scandium indium gallium oxide (ScInGa₂O₆) (R3), +1.5% biaxial strain in the (0001) plane by GGA-PBEsol => mean electron mass 0.28 electron masses
LiBaLuTeO₆ (F4̄3m) by LDA+U => mean electron mass 0.37 electron masses
ordered Si₀.₅Ge₂.₅N₄ (Pm), +0.75% shear strain between [010] and [001] by vdW-DF-cx => mean electron mass 0.31 electron masses
ZrPtS₂Se₂, sheet, +4.5% uniaxial strain along a shortest lattice vector by r²SCAN => mean electron mass 0.43 electron masses